First-principles data

Task: estimate the PBE result for a (001) film of O₂Ti (ca. 9 Å thick, outermost oxygen exchanged for sulfur).
Answer: calculated smallest valence-to-conduction band gap at the same k-point 2.196 eV

Q: What does PBE give for the (010) surface of Hg2SSe (space group Cm) (10.6 Å film)?
A: The calculated smallest valence-to-conduction band gap at the same k-point is 0.742 eV.

Task: estimate the MS2 result for the orthorhombic Al₃As₅In₂(100) surface (space group Imm2) (film thickness 6.2 Å).
Answer: calculated smallest valence-to-conduction band gap at the same k-point 0.768 eV

Q: What does HSE06@PBE give for the orthorhombic CaGeSr(001) surface (space group Pnma) (film thickness 9.2 Å)?
A: The calculated smallest valence-to-conduction band gap at the same k-point is 0.429 eV.